compound & symmetry & system & functional & remark & result \\
\hline
F8O2V2Zn & P-1 & mobile electrons & HSE06 + SOC & The electrons are so heavy that they may hop rather than move in bands, which the calculation assumes & Seebeck coefficient S at T = 600 K and doping concentration 1e+18 cm⁻³ -858 uV/K; Seebeck coefficient S at T = 600 K and doping concentration 1e+19 cm⁻³ -659 uV/K; Seebeck coefficient S at T = 600 K and doping concentration 1e+20 cm⁻³ -460 uV/K; Seebeck coefficient S at T = 600 K and doping concentration 1e+21 cm⁻³ -260 uV/K \\
CaCu3Fe2O12Sb2 & Pn-3 & - & r2SCAN+U & - & mean vibrational wavenumber of the Ca sublattice 176 cm⁻¹; mean vibrational wavenumber of the Cu sublattice 215 cm⁻¹; mean vibrational wavenumber of the Fe sublattice 246 cm⁻¹; mean vibrational wavenumber of the Sb sublattice 241 cm⁻¹; mean vibrational wavenumber of the O sublattice 447 cm⁻¹ \\
CeOPRu & P4/nmm & - & r²SCAN & - & ΔH_f -2.2 eV per atom \\
CrB-type HfAl & Cmcm & - & r²SCAN & - & (1/ρ)(dρ/dT) at room temperature 0.36 % per K; resistivity ρ at T = 77 K 4.5 μΩ-cm; resistivity of a 8 nm nanowire along the most favorable of the three axes at room temperature 20 μΩ-cm; electronic mean free path λ at room temperature weighted by contribution to the current 5.6 nm; τ_Drude (300 K) 8.5 fs; κ_el at room temperature from the Wiedemann–Franz relation 29 W/mK \\